DFT results

amorphous InGaZnO4 (a-InGaZnO4), Ga atom (bonded to 4 O; 3.63 Å from the defect) at an O vacancy (charge 0; the missing O was bonded to 1 In and 3 Zn; nearest metals Zn at 1.6 Å, In at 1.7 Å, Zn at 1.8 Å, Zn at 2.8 Å and Zn at 3.3 Å)
functional: r²SCAN
remark: not checked against measurements; a learned potential made the glass; includes a lasting rearrangement of the glass; with the core hole its sign may differ
initial-state contribution to the Ga 1s binding energy shift from the average over Ga atoms in the defect-free film: -0.34 eV
Ga 1s binding energy shift without final-state effects, relative to the same atom in the absence of the defect: -0.11 eV